DFT results

PtZrSSe3, sheet; GGA-PBEsol (remark: doubtful); electron affinity: 4.80 eV
trigonal hafnium ruthenium bismuth arsenide (Hf3Ru3BiAs2) [No. 143], +4.5% isotropic strain within the (0001) plane; MACE-MPA-0 (machine-learned potential); volume: 18.1 Å³ per atom